Computed values

[r2SCAN] H_i in low-density a-InGaZnO4 (ρ = 5.53 g/cm³), averaged over O sites with 2 In + 2 Ga neighbours (remark: a learned potential made the glass; not checked against measurements): relative site energy versus the average O site (q = +1) = 0.18 eV